Simulation summary

| compound | system | method | selenium–fluorine distance (centre to ligand) [Å] | F-Se-F bond angle (min.) [degrees] | maximum bond angle θ(F-Se-F) [degrees] |
|---|---|---|---|---|---|
| gaseous SeF6⁻ | doublet, anion of: selenium hexafluoride | ωB97X-D3(BJ) | 1.823 | 90 | 180 |